{"formula": "4H-SiC", "sg": "P63mc", "case": "P on C's site next to P on Si's site, 4H polytype, charge +1, spin 1/2, on the hexagonal site of C and the quasi-cubic site of Si, about Cs symmetry, nucleus: Si with 4 C at 1.88 to 1.90 Å, 2.78 Å from the atom with the most spin", "xc": "r2SCAN on HSE06 geometries", "remark": "this charge is never the stable one; rough, as it's sensitive to the k-mesh; the isotropic part lacks core polarization", "isotropic ²⁹Si hyperfine parameter A_iso [MHz]": -2.08, "A_dip(²⁹Si) (A∥ = A_iso + 2A_dip) [MHz]": -1.17}
{"formula": "beta-gallium(III) oxide", "case": "Be_Ga–Hf_Ga complex, charge +1, spin 1/2, on the Ga site with 4 O at a mean 1.84 Å and the Ga site with 6 O at a mean 2.00 Å, about C1 symmetry, nucleus: O with 1 Be at 1.87 Å and 2 Ga at 2.11 Å, with the most spin", "xc": "PBEsol on HSE06 geometries", "¹⁷O isotropic hyperfine coupling constant [MHz]": -26.9, "¹⁷O dipolar hyperfine coupling T (A∥ = a_iso + 2T) [MHz]": -96.0, "e²qQ/h for ¹⁷O [MHz]": -8.63, "∫(ρ↑ − ρ↓) dV over the atom's Voronoi cell [electrons]": 0.663}